Crystal & Symmetry & System & Method & Remark & Result & observed \\
\hline
ordered InGa$_{0.5}$Al$_{0.5}$Se$_3$ & Cm, no. 8 & - & PBE & - & effective mass of electrons 0.15 mₑ & - \\
ordered In$_{0.5}$Al$_{0.5}$N & P3m1, no. 156 & - & GLLB-SC & - & theoretical electronic band gap 2.1 eV & In0.5Al0.5N (alloy, wurtzite, P63mc): optical gap 2.56 eV (film, sputtered on sapphire, degenerate n-type 10^20-10^21 cm-3, Burstein-Moss shifted) \\
RuFe$_2$Pd & P4/mmm, no. 123 & - & PBEsol & not the ground state & magnetic moment 1.7 Bohr magnetons per atom & - \\
TiZrCN & P4/mmm, no. 123 & +3% [100] uniaxial strain, lateral dimensions fixed & r2SCAN & - & average nearest-neighbor distance ⟨d$_{NN}$⟩ 2.217 Å; shortest N nearest-neighbour distance 2.217 Å; maximum first-shell N–neighbour separation r$_{max}$ 2.301 Å & - \\
Pb$_3$Sn$_2$S$_2$Se$_3$ & R3m, no. 160 & -1.5% biaxial strain parallel to (001) & MACE-MPA-0 (machine-learned potential) & - & E$_{strained}$ − E$_{unstrained}$ 3.003 meV/atom; average in-plane stress (σ$_{xx}$ + σ$_{yy}$)/2 (tensile > 0) -0.859 GPa & - \\
ordered Zr$_{0.5}$Ti$_{0.5}$Si & Pmn2$_1$, no. 31 & - & PET-OMAD-S (machine-learned potential) & - & mean atomic volume 16 Å^3/atom & - \\
HfSnGe$_4$Si$_2$O$_{16}$ & Cm, no. 8 & -3% biaxial strain parallel to (100) & PET-OMAD-S (machine-learned potential) & - & E$_{strained}$ − E$_{unstrained}$ 28.89 meV/atom; average in-plane stress (σ$_{xx}$ + σ$_{yy}$)/2 (tensile > 0) -16.07 GPa & - \\
ordered Ge$_{0.25}$Sn$_{0.75}$O & P4mm, no. 99 & - & LDA & doubtful: it includes the strain energy of another functional's geometry & formation energy per atom -1.3 eV atom⁻¹ & - \\
ordered Sc$_{0.5}$In$_{0.5}$N & P4/mmm, no. 123 & - & PBE+D3(BJ)-ATM & - & effective mass of electrons 0.11 mₑ & - \\
ordered Ge$_{0.5}$Si$_{0.5}$O$_2$ & F$\bar{4}$3m, no. 216 & 5 GPa & r2SCAN & - & mean atomic volume 18 Å^3/atom & - \\
LiZnC12 & P6/mmm & -1.6% biaxial strain in the (11-20) plane & PBE & - & theoretical electronic band gap 0.0 eV & - \\
In5BN4P2 & P3m1 & -1% biaxial strain in the (0001) plane & PBEsol & - & E$_{strained}$ − E$_{unstrained}$ 2.236 meV/atom; average in-plane stress (σ$_{xx}$ + σ$_{yy}$)/2 (tensile > 0) -2.155 GPa & - \\
TaPO$_5$ & C2/c, no. 15 & -2.4% biaxial strain parallel to (100) & PBEsol & - & theoretical electronic band gap 3.7 eV & - \\
VFeC & P3m1, no. 156 & - & PBEsol & - & mean atomic volume 10 Å^3/atom & - \\
YMn3V3Ge6 & P6mm & - & PBEsol & - & magnetic moment 0.4 Bohr magnetons per atom & - \\
antiperovskite Ca$_3$PbO & Pm$\bar{3}$m, no. 221 & uniaxial [110] strain of -1% & r2SCAN+rVV10 & - & E$_{strained}$ − E$_{unstrained}$ 0.802 meV/atom; uniaxial stress (+ tensile, − compressive) -1.239 GPa & - \\
TlBr & - & free-standing 2D crystal & PET-MAD-S 1.6 (machine-learned potential) & without LO-TO splitting & maximum zone-center phonon frequency (no LO-TO splitting) 116 1/cm & - \\
ordered Mg$_{0.25}$Cd$_{0.25}$Zn$_{0.5}$O & C2, no. 5 & C2 site ordering & PBE+D3(BJ) & doubtful: it includes the strain energy of another functional's geometry & energy relative to the ordered Amm2 structure -12.45 meV/atom & - \\
TiW & R$\bar{3}$m, no. 166 & - & PET-OMat-S (machine-learned potential) & - & ΔE (vs. R3 phase) 222.2 meV/atom & - \\
ordered BaZr$_{0.5}$Ti$_{0.5}$O$_3$ & P4/mmm, no. 123 & +2% biaxial strain parallel to (100) & PBE & - & E$_{strained}$ − E$_{unstrained}$ 10.94 meV/atom; average in-plane stress (σ$_{xx}$ + σ$_{yy}$)/2 (tensile > 0) 5.937 GPa & - \\
CaVAsO$_6$ & Cm, no. 8 & -1% biaxial strain parallel to (001) & r2SCAN & - & maximum first-shell O–neighbour separation r$_{max}$ 1.966 Å & - \\
Pb$_2$RuNbO$_6$ & P4/mcc, no. 124 & - & LDA & - & magnetic moment 0.1 Bohr magnetons per atom & - \\
ordered Cd$_{0.5}$Zn$_{0.5}$S$_{0.5}$Se$_{0.5}$ & Cm, no. 8 & - & LDA & - & effective mass of electrons 0.10 mₑ & - \\
Cd2Zn3S3Se2 & R3m & - & Stillinger-Weber (force field) & - & lowest zone-centre optic mode frequency (negative when imaginary) 47.19 1/cm & - \\